* Ti$_{4}$MoN$_{3}$ (Cmcm): DFT (r2SCAN) volumetric mass density 6.10 g/cm^3, energy relative to competing phases 83 meV per atom, crystal binding energy relative to isolated atoms 6.32 eV/atom, total DOS at the Fermi energy 0.54 per eV per atom
* TlTe (Fm-3m): r2SCAN+rVV10 volumetric mass density 8.69 g/cm^3, energy relative to competing phases 55 meV per atom, crystal binding energy relative to isolated atoms 2.65 eV/atom, total DOS at the Fermi energy 0.50 per eV per atom; vs measured: TlTe (tetragonal, I4/mcm): density = 8.42 g/cm³